| compound | space group | system | method | remark | result |
|---|---|---|---|---|---|
| ordered Hf0.5Zr0.5O2 | P-1 | substitutional Zn on the Hf site, chemically ordered alloy | HSE06 | the host's gap may be too narrow | transition level (0/−2) above E_v 1.37 eV; transition level (0/−2) below E_c 4.08 eV |
| interstitial H near the interface of SiO2 on the polar faces of Al0.25Ga0.75N | - | 4.8 Å into the Al0.25Ga0.75N from interface 2, the N face, (000-1), of Al0.25Ga0.75N against SiO2, bonded to 1 N at charge +1, bonded to 3 Al at charge -1, Fermi level at the VBM of Al0.25Ga0.75N, against H2 molecules | HSE06 | one site in one model; not checked against measurements | E_f (q = +1) -0.91 eV; E_f (q = 0) 2.87 eV; E_f (q = -1) 4.57 eV |
| gaseous InHFCl | - | name: chlorofluorohydridoindium | binary-encounter-Bethe (BEB) theory on G0W0 levels//ωB97X-D3(BJ) | not checked against measurements | electron-impact ionisation rate coefficient for Maxwellian electrons at kT = 2 eV 1.2e-16 m³/s; electron-impact ionisation rate coefficient for Maxwellian electrons at kT = 3 eV 1.2e-15 m³/s; electron-impact ionisation rate coefficient for Maxwellian electrons at kT = 5 eV 9.4e-15 m³/s; electron-impact ionisation rate coefficient for Maxwellian electrons at kT = 10 eV 5.4e-14 m³/s |
| C54 TiSi2 with Ta substituted on Si sites at the (113) twin boundary | - | A = 0.72 nm² per solute, unit cell set with c > b > a | r²SCAN | not checked against measurements; the fracture surfaces are metastable | Rice-Wang change in work of separation per solute atom, solute left in its as-cleaved position (negative if embrittling) 1.00 eV; change in ideal work of separation per area, solute remaining where cleavage leaves it 0.22 J m⁻²; solute segregation energy to the free surface of TiSi2, substitutional bulk reference, no migration to another surface site after cleavage (negative favours segregation) -1.02 eV |
| substitutional Sc at a site 4.6 Å below the Nb(110) surface | - | - | BEEF-vdW on rescaled rev-vdW-DF2 geometries | the same calculation in rev-vdW-DF2 missed its lab check on pure metals | substitution energy of Sc for Nb relative to bulk Sc and bulk Nb 0.60 eV |
| tungsten monocarbide | P-6m2 | P bound to the W vacancy, phosphorus with 3 C and 1 W in its coordination shell | r2SCAN+rVV10 on rescaled r2SCAN geometries | not checked against measurements; the small cell strains the interstitial, raising its energy | interstitial P–vacancy binding energy without zero-point correction (positive = attractive) 6.96 eV; trapping energy of interstitial phosphorus at the vacancy (positive if trapping is favourable, including r2SCAN zero-point energy) 7.01 eV |
| Si0.5Ge0.5(100)-(2×1) with one Cl per dimer atom | - | etch step H(g) → H (on the site's own Ge), with the surface's Ge-Si and Ge-Cl parted, and Si-Cl formed (the first reaction of H• near the Ge-Si back bond of (*Si)GeCl3; once the site has reacted with 2 Cl2), Ge site with initial d(Ge–Cl) = 2.17, 2.17, 2.17 Å and d(Ge–Si) = 2.52 Å, 1.22 nm² supercell | RPBE//r2SCAN+rVV10 | r2SCAN+rVV10 missed its lab check on barriers; another bond may react more easily; includes the strain of a crowded layer; one random arrangement of the alloy; semilocal DFT tends to lower or remove radicals' barriers; the path was followed in a higher electronic state | ΔE‡ relative to the adsorbed state 0.34 eV; transition-state energy relative to the separated reactants 0.43 eV; activation barrier in the reverse direction 2.13 eV; overall activation barrier (maximum energy increase from any state to a subsequent one) 0.43 eV |
| conversion of adsorbed CH2CHCHCH and adsorbed oxygen into adsorbed CH2CHCCH and adsorbed OH on Rh(100) | - | - | harmonic transition-state theory on rev-vdW-DF2 | this method missed its lab check on barriers | base-10 logarithm of the per-site forward rate constant in s⁻¹ at 200 °C and unit coverages 0.7; base-10 logarithm of the per-site forward rate constant in s⁻¹ at 300 °C and unit coverages 2.8; base-10 logarithm of the per-site forward rate constant in s⁻¹ at 400 °C and unit coverages 4.3; base-10 logarithm of the per-site reverse rate constant in s⁻¹ at 300 °C and unit coverages -0.6 |
| Re_6/ML-WS2 (ML = monolayer) | - | adsorbed without reacting with the surface | GGA-PBEsol | the same calculation in r2SCAN+rVV10 missed its lab check | heaped or upright form energy, taken relative to the flat-lying form -3.13 eV |
| individual gold atom adsorbed on the (111) surface of aluminum under an equibiaxial compressive strain of 1.5% | - | - | transition-state theory on RPBE with r2SCAN+rVV10's prefactor | not checked against measurements; the prefactor is assumed, and may be tenfold off | rate constant k_ex(25 °C) per path for exchange with a surface atom 30 s⁻¹; rate constant k_ex(100 °C) per path for exchange with a surface atom 4100 s⁻¹; rate constant k_ex(250 °C) per path for exchange with a surface atom 1.1e+06 s⁻¹; rate constant k_ex(400 °C) per path for exchange with a surface atom 2.6e+07 s⁻¹ |
| the transition state for diffusion of O into the Al-terminated NiAl(100) surface | - | 1.5 O atoms/nm², between its most stable site on the surface and that up to 2.15 Å deep | rev-vdW-DF2 | run without spin, though it may be magnetic | height h of O above the top atoms of the bare surface -1.28 Å; O–Ni NN distance 1.93 Å; O–Al NN distance 1.94 Å; O Bader charge -1.70 e |
| single F-for-O substitution in a low-density model of amorphous InGaZnO4 at 5.53 g/cm³ | - | parent site O, CN = 3: Ga (1.86 Å), Zn (1.96 Å), In (2.11 Å) | HSE06 (relaxed in HSE06) | a learned potential made the glass; not checked against measurements; one site in one model | Fermi level, counted upwards from the conduction band minimum, at which the ion takes two electrons and parts into a neutral O vacancy and a distant ion (charge +1) 0.34 eV |
| amorphous InGaZnO4 with an amorphous SiO2 overlayer | - | In atom (bonded to 5 O at 1.97 to 2.34 Å; 3.1 Å from the defect's centre; 0.4 Å into the amorphous SiO2 from the interface) at an O vacancy with added H and F (charge +2; 0.3 Å into the amorphous InGaZnO4 from the interface) in a stack | PBEsol ΔSCF on HSE06 geometries | atoms' shifts narrowly missed their lab check; one small model of the interface; includes a wider rearrangement of the stack | change in the same atom's In 3d binding energy on introducing the defect 0.73 eV; ΔE_B^initial(In 3d) vs. the same atom without the defect 0.74 eV; final-state relaxation contribution to the In 3d BE shift vs. the same atom with no defect -0.01 eV |
| EtCpH adsorbed on Al-terminated Ni2Al3(10-11) | - | EtCpH: 1-ethylcyclopentadiene | detailed balance with unit sticking on r2SCAN+rVV10//rev-vdW-DF2 | the same calculation in rev-vdW-DF2 missed its lab check on binding energies | desorption rate constant at 200 °C, log10(k/s⁻¹) -3.2; desorption rate constant at 300 °C, log10(k/s⁻¹) 0.6; desorption rate constant at 400 °C, log10(k/s⁻¹) 3.2 |
| Ag substituting for Al at the Σ5 (310)[001] symmetric tilt grain boundary in θ-CuAl2 | - | substituting on the most compressed Al site, one solute atom per 0.91 nm² | r²SCAN | not checked against measurements | ΔE_seg from a substitutional site in bulk CuAl2 (negative = attractive) 0.04 eV |
| S diffusion along the Ir(111)/N-terminated TiN(111) coincidence interface | - | near-coincidence 16:13 cell, rotated through 13.9°, TiN layer under 0.8% and 0.8% in-plane strain | RPBE | the same calculation in r2SCAN missed its lab check; an idealized interface | migration energy of the substitutional sulfur–iridium vacancy complex along [-101] 2.46 eV; migration energy of the substitutional sulfur–iridium vacancy complex along [1-21] 2.46 eV; energy barrier for S interstitial or interstitialcy migration along [-101] 1.29 eV; energy barrier for S interstitial or interstitialcy migration along [1-21] 1.29 eV |